Formula & System & Theory & Shortest nonbonded distance from adsorbate As to surface H [Å] & Largest change in As-H bond length on adsorption [Å] \\
\hline
AsH₃ on Si(100)-(2×1) bearing an OH–H pair on every dimer in the same-side (non-alternating) arrangement along the row & intact molecule, surface coverage 0.85 nm^-2 & r2SCAN+rVV10 & 2.41 & -0.009 \\